Calculated properties

* antipolar Pbca phase of HfO<sub>2</sub> with Ca substituted on 6.25% of the cation sites and 3.12% of the O sites vacant for charge compensation, stress-free, one quasi-random Hf30Ca2O62 cell: PBEsol (remark: not checked against measurements) energy difference from the polar Pca2_1 phase, E − E(Pca2_1) -17.3 meV per formula unit
* bond cleavage in gaseous SiHClI⁻ yielding SiClI⁻ and a neutral H atom: ωB97M-V//ωB97X-D3(BJ) (remark: not checked against measurements) reaction energy for dissociation at 0 K 3.18 eV
* α-cristobalite SiO2(101) with 4.9 single silanols per nm², reaction O-Zr(NEtMe)3* + H2O → O-Zr(NEtMe)2(OH)* + HNEtMe (co-reactant's ligand exchange; following O-H* + Zr(NEtMe)4 → O-Zr(NEtMe)3* + HNEtMe; the grafted Zr is bonded to one O and one OH of the surface), 1.63 nm² cell: HSE06-D3(BJ)//r²SCAN+rVV10 (remark: not checked against measurements) energy of adsorption before reaction, with negative values for bound states -0.74 eV, reaction energy with both reactants and products at infinite separation -0.60 eV
* unmodified copper (111), ordered monolayer of the phosphonic acid C18H39O3P (R-PO(OH)2 → RPO3H* + ½ H2, R = octadecyl), 3.64 molecules per nm², 1 per cell: optB88-vdW on rev-vdW-DF2 geometries (remark: this kind of calculation missed its lab check; such changes were mostly too negative; noisy by about 0.05 eV) work-function modification Δϕ due to the coating -0.95 eV